1. wurtzite ZnO (P63mc), N on O's site, charge 0, spin 1/2, about Cs symmetry, nucleus: Zn with 3 O at 1.96 to 1.98 Å and 1 N at 2.01 Å, 2.01 Å from the atom with the most spin: DD-PBE0 on HSE06 geometries (remark: its structure isn't quite that of the measured centre) ⁶⁷Zn quadrupolar coupling constant CQ -10.3 MHz, integrated spin magnetization in the atom's Voronoi volume 0.046 electrons
2. IGZO (InGaZnO4) (P2/m, monoclinic), Sn-vacancy pair (Sn_Ga–Vac_Ga), Ga and Zn ordered in rows, charge -1, spin 1/2, about C1 symmetry, nucleus: Zn with 4 O at 1.96 to 1.99 Å, 1.99 Å from the atom with the most spin: r2SCAN on HSE06 geometries (remark: this charge is never the stable one) ⁶⁷Zn quadrupolar coupling constant CQ 9.90 MHz, integrated spin magnetization in the atom's Voronoi volume 0.011 electrons
3. silicon (Si), Zn-Zn pair (Zn_Si–Zn_Si), charge -1, spin 1/2, about C2h symmetry, nucleus: Zn with 3 Si at 2.33 to 2.38 Å and 1 Zn at 2.87 Å, part of the defect, 2.38 Å from the atom with the most spin, mean of 2 alike: PBEsol on HSE06 geometries (remark: probably depends on the cell's size) ⁶⁷Zn quadrupolar coupling constant CQ 56.3 MHz, integrated spin magnetization in the atom's Voronoi volume 0.051 electrons